| compound | symmetry | case | functional | result |
|---|---|---|---|---|
| TlAuCl4 | C2/c, #15 | start: r²SCAN | GW (G₀W₀@r²SCAN) | calculated Eg 3.02 eV |
| YbGa2 | P6/mmm, #191 | - | DFT-r2SCAN | calculated Eg 0.00 eV |
| Li5PSe4Cl2 | Amm2, #38 | - | DFT-r2SCAN | ρ 3.02 g/cm³; energy above the lowest-energy combination of other phases 12 meV/atom; E_coh per atom 3.28 eV atom⁻¹ |
| Li3Ba2F7 | P-421m, #113 | - | r²SCAN, for one domain at 0 K | magnitude of the longitudinal piezoelectric coefficient d33 along c 0.0 pC/N |